tetragonal Ga1 Na1 Te2 (I4/mcm, no. 140) was studied in HSE06, where its average volume per atom equals 29 A^3/atom.
Within r2SCAN, Rh2SnSi (Pmmn) is found to have a shear modulus G of 72 GPa and a Young's modulus E of 188 GPa.
Within r2SCAN, Cu2ScSe3 (C2/m) is found to have a shear modulus G of 20 GPa and a Young's modulus E of 53 GPa.
Within r²SCAN+U, a (01$\bar{1}$2)-oriented MoF$_{3}$ surface (#167) is found to have an E$_{surf}$ of 0.8 J/m2.
TiAu$_{3}$Te$_{4}$ (#215) was studied in r²SCAN+rVV10, where its formation energy from the elements equals -0.3 eV per atom.
zircon (ZrSiO$_{4}$) was studied in r²SCAN with the gap of HSE06, with independent particles, where its highest principal refractive index n$_{max}$ (λ → ∞) equals 1.93 and its single-oscillator energy E$_{0}$ equals 11.2 eV.
Within r2SCAN, Tb6Ni2Hg (Immm) is found to have a formation energy from the elements of -0.4 eV per atom.
Ni$_{8}$W (#139) was studied in r²SCAN+rVV10, where its shear modulus G equals 104 GPa and its Young's modulus E equals 275 GPa.
Sc2SiTe (P63/mmc) (temperature: 300) was studied in Boltzmann equation in r²SCAN, where its mean phonon Γ/ω (r2SCAN, 300 K) equals 0.7 % and its off-diagonal share of the lattice thermal conductivity at 300 K from r2SCAN Boltzmann transport equals 1.10 %.
The (311) surface of Al (Fm-3m) was studied in r2SCAN, where its E$_{surf}$ equals 1.1 J/m2. Experimentally, Al (fcc, Fm-3m) has a mean surface energy of 1.169 J/m² (polycrystal, ultrasonic measurement).
Within r2SCAN, Y$_{4}$SbSe$_{3}$ (#166) is found to have a formation energy from the elements of -1.9 eV per atom.
V$_{2}$Cu$_{2}$CaO$_{8}$ (#2) (temperature: 300) was studied in Boltzmann equation in r²SCAN+U, where its r2SCAN+U average phonon linewidth-to-frequency ratio at 300 K equals 5.4 % and its κ$_{C}$/(κ$_{P}$ + κ$_{C}$) at T = 300 K (r2SCAN+U phonon BTE) equals 30.00 %.
Within r²SCANh, In$_{2}$CaO$_{4}$ (#14) is found to have a theoretical min. direct gap of 2.70 eV, a density of 5.72 g/cc and an energy relative to the most stable decomposition products of 152 meV per atom. Experiment gives In2CaO4 (Pnma) a band gap of 3.2 eV (powder, approximate, RuO2-loaded photocatalyst).
Pr$_{2}$SiO$_{4}$CN$_{2}$ (#2) was studied in r2SCAN, where its average volume per atom equals 14 A^3/atom.
Within a learned potential, harmonic, on a structure that the potential relaxed and DFT didn't, InAgTi$_{4}$ (#65) (element: Ti) is found to have a lowest zone-center optical phonon frequency (MLIP, imaginary shown as negative) of 108 cm^-1, a highest Γ-point phonon frequency without LO-TO splitting (machine-learning potential) of 298 cm^-1, a phonon ω$_{min}$ over cell-doubling q (ML potential, < 0 if imaginary) of 68 cm^-1, an imaginary soft-mode frequency from an ML potential (most negative value, 0 if none) of 0 cm^-1, a maximum phonon frequency (machine-learning potential) of 298 cm^-1 and an average vibrational frequency calculated with a machine-learned force field of 179 cm^-1.
Within r2SCAN, the (111) surface of B19 WIr (Pmma) is found to have an E$_{surf}$ of 3.2 J/m2.
1T-HfTe2 (P-3m1) was studied in Meep, on r²SCAN+D4, where its 193 nm extinction ratio as a wire-grid polarizer equals 23.4 dB and its optical transmission through the wire-grid polarizer (WGP) at 193 nm equals 29 %.
Within r2SCAN, a (201)-oriented cubic NiP$_{2}$ surface (#205) (non-spin-polarized) is found to have an E$_{surf}$ of 1.5 J/m2.
Within HSEsol, Mg5Se4S (Cmc21) is found to have a theoretical E$_{g}$ of 3.7 eV.
Within r²SCAN+rVV10, Rb2Ag2SnTe4 (Ibam) is found to have a bulk modulus of 22 GPa.
Within r2SCAN, the (10-1) surface of Ca4Cu (C2/m) is found to have an E$_{vac}$ − E$_{F}$ of 2.8 eV.
Within r2SCAN, ZnCu$_{2}$SiTe$_{3}$S (#8) is found to have a lattice thermal conductivity along the most conductive direction at 300 K (BTE, r2SCAN) of 6.41 W/mK.
Ba$_{3}$LiN (#12) was studied in r2SCAN, where its magnetic moment per atom equals 0.0 μB/atom.
K$_{2}$Te$_{3}$ (#62) was studied in G₀W₀@r²SCAN, where its theoretical lowest direct QP bandgap (G0W0, before subtracting the exciton binding energy) equals 1.77 eV.
Within r²SCAN+rVV10, a (001)-oriented NaRbO surface (#129) is found to have an E$_{surf}$ of 0.3 J/m2.
PuSr$_{3}$N$_{4}$ (#42) was studied in HSE06 with independent particles, at long wavelengths, where its long-wavelength birefringence in the independent-particle approximation with HSE06 bands equals 0.170 and its static refractive index (HSE06, independent-particle approximation) equals 2.49.
ordered Mg$_{0.5}$Zn$_{0.5}$Se$_{0.5}$S$_{0.5}$ (#156) was studied in r2SCAN, where its bulk modulus equals 62 GPa.
Within r2SCAN, AlInMnS$_{4}$ (#82) is found to have a bulk modulus of 39 GPa.
IrSmSb (#62) was studied in r2SCAN, where its formation energy from the elements equals -1.0 eV per atom.
Within r2SCAN, a (041)-oriented Sc$_{2}$Fe$_{2}$Te$_{5}$ surface (#36) is found to have an E$_{surf}$ of 0.3 J/m2.
Mg3MnTe4 (P-4m2) was studied in r²SCAN, with PBEsol+U's ε∞, where its highest phonon frequency at Γ with the non-analytical term correction equals 288 cm^-1 and its static birefringence equals 0.0087.
Within r2SCAN, the (001) surface of CrCo3As4 (Pm) is found to have an E$_{surf}$ of 1.1 J/m2.